{"compound": "a-InGaZnO₄ cooled at a rate of 270 × 10¹² K/s", "system": "O atom (bonded to 2 In and 1 Zn; 2.67 Å from the defect) at interstitial H (charge -1; as H on metal; nearest metals Zn at 1.7 Å, In at 1.8 Å, Ga at 3.0 Å, Zn at 3.0 Å and Ga at 3.5 Å)", "method": "HSE06 on r2SCAN geometries", "remark": "such values missed their lab check; a learned potential made the glass; usually not the lowest form at this charge", "¹⁷O quadrupolar coupling constant C_Q [MHz]": 5.60}